Relaxed structures from a DFT study of cleavage through a sheet of Rh on Mo sites in the (100) plane of Mo (Im-3m); 2.52 Rh per nm² or 1 per 4 primitive cells of the plane, neutral cell, cut between atomic planes 1.58 Å apart

They can include metastable forms, forms that only their symmetry keeps from distorting, and reference structures, such as a clean host or a free molecule. Many lattices were held, and may come from another functional. Learned potentials proposed many of the starting structures, and made any amorphous part.

A slab (39 Mo and 1 Rh atoms), relaxed in r2SCAN with the first 8 atoms held:
40
Lattice="6.3028 0 0 0 6.3028 0 0 0 26.7" pbc="T T F"
Mo 1.576 1.576 12.553
Mo 4.727 1.576 12.553
Mo 1.576 4.727 12.553
Mo 4.727 4.727 12.553
Mo 0 0 14.128
Mo 3.151 0 14.128
Mo 0 3.151 14.128
Mo 3.151 3.151 14.128
Mo 1.41 1.41 6.369
Mo 4.898 1.741 6.368
Mo 4.558 4.558 6.369
Mo 1.741 4.898 6.368
Mo 3.162 0.009 7.795
Mo 3.142 3.141 7.795
Mo 0.009 3.162 7.795
Mo 6.296 6.296 7.801
Mo 1.574 1.574 9.408
Mo 4.73 1.58 9.408
Mo 1.58 4.73 9.408
Mo 4.724 4.724 9.408
Mo 0.001 0 10.967
Mo 3.153 0 10.962
Mo 0 3.153 10.962
Mo 3.151 3.151 10.958
Mo 1.578 1.578 15.733
Mo 4.724 1.576 15.731
Mo 1.576 4.724 15.731
Mo 4.726 4.725 15.732
Mo 6.302 6.302 17.242
Mo 3.152 0 17.265
Mo 0 3.152 17.265
Mo 3.151 3.151 17.285
Mo 1.547 1.547 18.908
Mo 4.756 1.549 18.905
Mo 1.549 4.756 18.905
Mo 4.753 4.753 18.905
Mo 3.156 0.007 20.25
Mo 0.007 3.155 20.25
Rh 3.151 3.151 20.202
Mo 6.294 6.293 20.252

A periodic cell of the crystal with a sheet of the guest (Mo39Rh), relaxed in r2SCAN with its height free:
{"group": "P4/mmm", "cell": {"a": 6.303, "c": 15.727}, "sites": [["Mo", "1b", 0, 0, 0.5], ["Mo", "2e", 0, 0.5, 0.5], ["Mo", "2g", 0, 0, 0.0997], ["Mo", "2g", 0, 0, 0.2985], ["Mo", "2h", 0.5, 0.5, 0.1011], ["Mo", "2h", 0.5, 0.5, 0.3039], ["Mo", "4i", 0, 0.5, 0.0999], ["Mo", "4i", 0, 0.5, 0.3003], ["Mo", "4j", 0.2501, 0.2501, 0], ["Mo", "8r", 0.2461, 0.2461, 0.3992], ["Mo", "8r", 0.2502, 0.2502, 0.2004], ["Rh", "1d", 0.5, 0.5, 0.5]]}
